Computed values

- MgHfSb [P4/nmm]: r2SCAN formation energy per atom -0.52 eV per atom
- RbKSeS [P3m1]: RPA@r2SCAN formation energy per atom -1.16 eV per atom
- NaBiSSe [R3m]: r2SCAN formation energy per atom -0.87 eV per atom
- IrPtCu6 [P4/mmm]: MS-B86bl (remark: doubtful: it includes the strain energy of another functional's geometry) formation energy per atom 0.00 eV per atom